{"compound": "CdIn4P4S", "space_group": "R3m", "system": "temperature: 300, grain: 20, mass of: Cd, mass: 65.4", "method": "Boltzmann equation in PET-MAD, on a structure that the potential relaxed and DFT didn't, with Cd's mass set to 65.4", "mean lattice thermal conductivity in grains of 20 nm at 300 K by the Boltzmann equation in a learned potential, with one element's mass changed [W/(m K)]": 3.29}